First-principles data

At the r²SCAN level, Y4Hf3 (I4/mmm, No. 139) (+3% (001) biaxial strain) (remark: doubtful: the average over energy may be far from the value at the Fermi level itself, and can even change the other way) shows a N(E) within ~0.2 eV of EF of 1.580 states/eV per atom.

At the HSE level, VCuGa2 (P4/mmm, No. 123) shows a N(E) within ~0.2 eV of EF of 0.181 states/eV per atom and an average vF of 7.451 10⁵ m/s.